{"compound": "monoclinic MnCuAg₂O₄", "space_group": "C2/m", "method": "r2SCAN+U", "formation energy [eV/atom]": -1.0}
{"compound": "orthorhombic GaSc₂As", "space_group": "Cmcm", "method": "r2SCAN meta-GGA", "formation energy [eV/atom]": -1.1}
{"compound": "orthorhombic In₄Ca₃O₉", "space_group": "Cmm2", "method": "HSE06 hybrid DFT", "formation energy [eV/atom]": -2.0}
{"compound": "hexagonal SnAgCu", "space_group": "P6₃/mmc", "method": "vdW-DF3-opt2", "formation energy [eV/atom]": 0.2}
{"compound": "tetragonal GaZn₇Ca₂", "space_group": "P4̄m2", "method": "r2SCAN meta-GGA", "formation energy [eV/atom]": -0.3}
{"compound": "tetragonal In₂ZnSiN₄", "space_group": "I4̄2m", "method": "r2SCAN meta-GGA", "formation energy [eV/atom]": -0.5}
{"compound": "18R-SnSe₂", "method": "r2SCAN+rVV10", "formation energy [eV/atom]": -0.4, "experiment": "SnSe2 (P-3m1): formation enthalpy -124.7 kJ/mol (298 K)"}